Ga4NiSm (space group Cmcm, no. 63) by PBEsol -> G 52 GPa, Young's modulus E 132 GPa
BaDy2NiO5 (space group Pnma) by r2SCAN+U -> G 76 GPa, Young's modulus E 193 GPa
GaFe4Mn (space group P-1, no. 2) by r2SCAN -> G 67 GPa, Young's modulus E 172 GPa
RbBSe3 (space group P21/c) by r2SCAN -> G 10 GPa, Young's modulus E 24 GPa
Au7Ag4Pd (space group P-1, no. 2) by r2SCAN -> G 31 GPa, Young's modulus E 87 GPa
Ga2SiS (space group P-3m1, no. 164) by r2SCAN+rVV10 -> G 18 GPa, Young's modulus E 47 GPa
LaB4 (space group P4/mbm, no. 127) by r2SCAN -> G 161 GPa, Young's modulus E 368 GPa
In2SrP2 (space group P6_3/mmc, no. 194) by r2SCAN -> G 38 GPa, Young's modulus E 93 GPa
K2Cu(C2O4)2·4H2O (space group P2_1/c, no. 14) by r2SCAN+rVV10 -> G 11 GPa, Young's modulus E 30 GPa
AlMg (space group I4_1/amd, no. 141) by r2SCAN -> G 30 GPa, Young's modulus E 78 GPa
V2Mg5O10 (space group P2_1/m, no. 11), ISPIN = 1 by r2SCAN+U+rVV10 -> G 39.8 GPa, Young's modulus E 106 GPa
FeCo3Ca6O12 (space group C2, no. 5) by r2SCAN+U -> G 78 GPa, Young's modulus E 197 GPa
Ca2AsI (space group R-3m, no. 166) by r2SCAN+rVV10 -> G 23 GPa, Young's modulus E 57 GPa
CdNi4Gd (space group F-43m, no. 216) by r2SCAN -> G 65 GPa, Young's modulus E 168 GPa
ThAu2In (space group Fm-3m) by r2SCAN -> G 22 GPa, Young's modulus E 63 GPa
C6O3N6 (space group P2_1, no. 4) by r2SCAN+D4 -> G 3 GPa, Young's modulus E 9 GPa
N-melilite (Y2Si3O3N4) by r2SCAN -> G 102 GPa, Young's modulus E 255 GPa
CaBaSi (space group Pnma, no. 62) by r2SCAN -> G 20 GPa, Young's modulus E 51 GPa
CoPrB (space group P4/nmm, no. 129) by r2SCAN+rVV10 -> G 44 GPa, Young's modulus E 108 GPa
LiC3H2N7·H2O (space group P-1, no. 2) by r2SCAN+rVV10 -> G 11 GPa, Young's modulus E 29 GPa
Ca2CoTeO6 (space group P21/c) by r2SCAN+U -> G 67 GPa, Young's modulus E 176 GPa
CaV2O6 (space group C2/m) by r2SCAN -> G 43 GPa, Young's modulus E 104 GPa
WMnMg2O6 (space group R3, no. 146) by r2SCAN+U -> G 69 GPa, Young's modulus E 178 GPa
Rb2Te2 (space group Pbam) by r2SCAN+rVV10 -> G 11 GPa, Young's modulus E 27 GPa
TiO2 (space group P-31m) by r2SCAN+U -> G 131 GPa, Young's modulus E 331 GPa; vs measured: TiO2 (rutile, P42/mnm): shear modulus = 111 GPa; TiO2 (tetragonal): Young's modulus = 280 GPa
MgBeSe2 (space group I-42d) by r2SCAN+rVV10 -> G 30 GPa, Young's modulus E 77 GPa
AgCd3 (space group P-6m2) by r2SCAN -> G 25 GPa, Young's modulus E 67 GPa
MnTi3 (space group Fm-3m, no. 225) by r2SCAN -> G 52 GPa, Young's modulus E 131 GPa
Na4GeO4 (space group P-1, no. 2) by r2SCAN -> G 32 GPa, Young's modulus E 81 GPa
SrCo2GeN (space group Cmcm) by r2SCAN -> G 71 GPa, Young's modulus E 175 GPa
TlCuSe2 (space group I-42d) by PBEsol -> G 19 GPa, Young's modulus E 52 GPa
BaSrO2 (space group R-3m) by r2SCAN+rVV10 -> G 47 GPa, Young's modulus E 120 GPa